Simulation summary

| Formula | System | Method | Remark | Initial-state O 1s binding-energy shift (relative to its element's mean in the defect-free film) [eV] | Initial-state O 1s binding-energy shift (relative to the same atom without the defect) [eV] |
|---|---|---|---|---|---|
| amorphous phase of InGaZnO4 (3 K/ps quench) | O atom (bonded to 1 In, 1 Ga and 1 Zn; 3.31 Å from the defect) at an O vacancy with one H 2.1 Å away (charge -1; as H on metal; the missing O was bonded to 2 In, 1 Ga and 1 Zn; the metals nearest to the vacant site are In at 1.3 Å, In at 2.1 Å, Ga at 2.3 Å, Zn at 2.7 Å and Ga at 3.4 Å) | r2SCAN meta-GGA | not checked against measurements; a learned potential made the glass; metals trap two of the electrons, and in HSE06 such forms are almost never as stable as charge +1; without the cell's charged background, about 0.2 eV higher per unit of positive charge; with the core hole its sign may differ | 0.09 | 0.13 |
| amorphous Ga2O3 | O atom (bonded to 3 Ga; 2.52 Å from the defect) at an O vacancy holding one H (charge -1; as H on metal; the missing O was bonded to 3 Ga; nearest metals Ga at 1.7 Å, Ga at 1.7 Å, Ga at 2.0 Å, Ga at 3.3 Å and Ga at 3.3 Å) | r2SCAN meta-GGA | not checked against measurements; a learned potential made the glass; metals trap two of the electrons; without the cell's charged background, about 0.2 eV higher per unit of positive charge; with the core hole its sign may differ | -0.82 | -0.07 |
| amorphous Ga-Zn oxide (Ga:Zn = 2:1) | O atom (bonded to 3 Ga; 2.88 Å from the defect) at an O vacancy holding one H (charge +1; as H on metal; the missing O was bonded to 2 Ga and 1 Zn; nearest metals Ga at 2.1 Å, Zn at 2.4 Å, Ga at 2.5 Å, Ga at 2.6 Å and Zn at 3.2 Å) | r2SCAN meta-GGA | not checked against measurements; a learned potential made the glass; without the cell's charged background, about 0.2 eV higher per unit of positive charge; with the core hole its sign may differ | 0.59 | 0.02 |
| amorphous In-Ga-Zn oxide (In:Ga:Zn = 4:1:1) | O atom (bonded to 2 In and 1 Ga; 2.73 Å from the defect) at interstitial H (charge +1; as a hydroxyl; nearest metals Zn at 2.5 Å, In at 2.6 Å, In at 2.6 Å, In at 3.3 Å and Zn at 3.4 Å) | r2SCAN meta-GGA | not checked against measurements; a learned potential made the glass; without the cell's charged background, about 0.2 eV higher per unit of positive charge; with the core hole its sign may differ | -0.17 | -0.09 |